{"compound": "HI adsorbed on bare CoSi2(111), ending in a Si-Co-Si trilayer", "system": "coverage 0.91 per nm², reacted: split into I (on Co and Si) and H (on Co), 1 I-H bond opened", "method": "r²SCAN+rVV10", "remark": "not checked against measurements; other products may be lower", "reactive adsorption energy from the gas (negative if exothermic) [eV]": -2.22}
{"compound": "SiH3 adsorbed on the bare (110) facet of Mo", "system": "coverage 0.89 per nm², reacted: split into SiH (on Mo) and 2 × H (on Mo), 2 Si-H bonds opened", "method": "vdW-DF2", "remark": "the same calculation in r2SCAN+rVV10 missed its lab check; other products may be lower", "reactive adsorption energy from the gas (negative if exothermic) [eV]": -3.48}
{"compound": "Si2H6 adsorbed on bare Si(100), with buckled dimers (p(2×2))", "system": "coverage 0.85 per nm², reacted: split into 2 × SiH3 (on Si), 1 Si-Si bond opened", "method": "ωB97M-V//r²SCAN+rVV10", "remark": "the same calculation in r2SCAN+rVV10 missed its lab check; other products may be lower", "reactive adsorption energy from the gas (negative if exothermic) [eV]": -2.68}
{"compound": "HCl/SrO-terminated tetragonal SrTiO3(001) (clean)", "system": "coverage 0.83 per nm², reacted: split into Cl (on Sr) and H (on O), 1 Cl-H bond opened", "method": "ωB97M-V//r²SCAN+rVV10", "remark": "not checked against measurements; the real surface's reconstruction is left out; other products may be lower", "reactive adsorption energy from the gas (negative if exothermic) [eV]": -2.72}